Simulation summary

compound, symmetry, functional, result
tetragonal CeVAsO, "P4/nmm, no. 129", r²SCAN, magnitude of the As quadrupole coupling constant 23.2 MHz; As NQR frequency ν_NQR (highest line) 11.8 MHz; principal EFG component Vzz at the O site 1.03 ×10²¹ V/m²; EFG asymmetry (O) 0.19; magnitude of the O quadrupole coupling constant 0.637 MHz; O NQR frequency ν_NQR (highest line) 0.190 MHz
orthorhombic BaSrMgSbAs, "Cmc2₁, no. 36", r²SCAN+rVV10, magnitude of the As quadrupole coupling constant 63.0 MHz; As NQR frequency ν_NQR (highest line) 33.1 MHz
tetragonal Ti₂Fe₂CoPtAl₂, "P4̄m2, no. 115", r²SCAN, magnitude of the Co quadrupole coupling constant 11.1 MHz; Co NQR frequency ν_NQR (highest line) 2.26 MHz; principal EFG component Vzz at the Al site 0.11 ×10²¹ V/m²; EFG asymmetry (Al) 0.30; magnitude of the Al quadrupole coupling constant 0.400 MHz; Al NQR frequency ν_NQR (highest line) 0.118 MHz
Cs3RbCo2Cl8, P-3m1, r²SCAN+U+rVV10, magnitude of the Co quadrupole coupling constant 9.84 MHz; Co NQR frequency ν_NQR (highest line) 2.11 MHz
cubic strontium nitride hydride, "Fd3̄m, no. 227", r²SCAN, magnitude of the N quadrupole coupling constant 0.346 MHz; N NQR frequency ν_NQR (highest line) 0.260 MHz; principal EFG component Vzz at the H site -0.015 ×10²¹ V/m²; EFG asymmetry (H) 0.00; magnitude of the H quadrupole coupling constant 0.0010 MHz; H NQR frequency ν_NQR (highest line) 0.0008 MHz
orthorhombic CsMnZr₆I₁₄, "Cmce, no. 64", r²SCAN+rVV10, magnitude of the Mn quadrupole coupling constant 8.42 MHz; Mn NQR frequency ν_NQR (highest line) 2.52 MHz
monoclinic BaCu(SeO₃)₂, "C2/c, no. 15", r²SCAN, magnitude of the Cu quadrupole coupling constant 30.1 MHz; Cu NQR frequency ν_NQR (highest line) 15.2 MHz; principal EFG component Vzz at the Se site -34.4 ×10²¹ V/m²; EFG asymmetry (Se) 0.11
monoclinic La₂ScAlO₆, "P2₁/c, no. 14", r²SCAN, magnitude of the Sc quadrupole coupling constant 3.23 MHz; Sc NQR frequency ν_NQR (highest line) 0.682 MHz; principal EFG component Vzz at the Al site -0.23 ×10²¹ V/m²; EFG asymmetry (Al) 0.57; magnitude of the Al quadrupole coupling constant 0.816 MHz; Al NQR frequency ν_NQR (highest line) 0.232 MHz
monoclinic Ti₂NbC, "C2/m, no. 12", r²SCAN, magnitude of the Nb quadrupole coupling constant 43.0 MHz; Nb NQR frequency ν_NQR (highest line) 6.85 MHz; principal EFG component Vzz at the C site 0.56 ×10²¹ V/m²; EFG asymmetry (C) 0.75
tetragonal Sr₂NiPtN, "P4/mmm, no. 123", r²SCAN, magnitude of the Ni quadrupole coupling constant 10.6 MHz; Ni NQR frequency ν_NQR (highest line) 5.30 MHz; principal EFG component Vzz at the N site -2.18 ×10²¹ V/m²; EFG asymmetry (N) 0.00; magnitude of the N quadrupole coupling constant 1.08 MHz; N NQR frequency ν_NQR (highest line) 0.809 MHz
nalipoite (NaLi₂PO₄), -, r²SCAN, magnitude of the Li quadrupole coupling constant 0.082 MHz; Li NQR frequency ν_NQR (highest line) 0.045 MHz; principal EFG component Vzz at the P site 0.34 ×10²¹ V/m²; EFG asymmetry (P) 0.35
orthorhombic Mg₂MnVN₄, "Pmn2₁, no. 31", r²SCAN, magnitude of the Mn quadrupole coupling constant 38.8 MHz; Mn NQR frequency ν_NQR (highest line) 10.9 MHz; principal EFG component Vzz at the V site 2.59 ×10²¹ V/m²; EFG asymmetry (V) 0.73; magnitude of the V quadrupole coupling constant 3.26 MHz; V NQR frequency ν_NQR (highest line) 0.658 MHz